monoclinic Ga5NPAs3 (space group Cm, no. 8)
functional: HSE06
energy of formation: -0.4 eV/atom